non-crystalline InGaZnO$_4$ formed by cooling at 3 kelvin per picosecond, O atom (neighbours In at 2.16 Å (which has 6 O), In at 2.18 Å (6 O), In at 2.19 Å (6 O); 3.76 Å from the defect) at an O vacancy (charge 0; the missing O was bonded to 2 Ga and 1 Zn; nearest metals Zn at 1.4 Å, Ga at 1.6 Å, Ga at 2.6 Å, Ga at 3.2 Å and Zn at 3.5 Å) | LAK ΔSCF on r2SCAN geometries (remark: not checked against measurements; a learned potential made the glass) | core-level O 1s binding-energy shift (relative to its element's mean in the defect-free film) -0.78 eV